Calculated properties

| formula | system | method | remark | O 1s chemical shift in binding energy, referenced to the average of all O sites in the defect-free film [eV] |
|---|---|---|---|---|
| amorphous InGaZnO4 | O atom (neighbours Ga at 1.84 Å (which has 4 O), Zn at 1.93 Å (4 O), Zn at 2.05 Å (4 O); 2.95 Å from the defect) at an O vacancy (charge 0; the missing O was bonded to 1 Ga and 3 Zn; nearest metals Zn at 1.7 Å, Zn at 1.8 Å, Ga at 1.8 Å, Zn at 2.6 Å and In at 3.4 Å) | LAK ΔSCF on r²SCAN geometries | not checked against measurements; a learned potential made the glass | -0.22 |